gallium mononitride, F<sub>N</sub>-Mg<sub>Ga</sub>, charge 0, spin 1/2, about C1 symmetry, nucleus: N with 4 Ga at 1.94 to 1.95 Å, 1.95 Å from the atom with the most spin
functional: PBEsol on HSE06 geometries
remark: this charge is never the stable one
isotropic hyperfine parameter A<sub>iso</sub> of ¹⁴N: 25.2 MHz
¹⁴N dipolar HFCC A<sub>dip</sub> (A∥ = A<sub>iso</sub> + 2A_dip): 2.69 MHz
quadrupolar coupling constant C<sub>Q</sub> for nitrogen-14: -0.24 MHz
∫(ρ↑ − ρ↓) dV over the atom's Voronoi cell: 0.063 electrons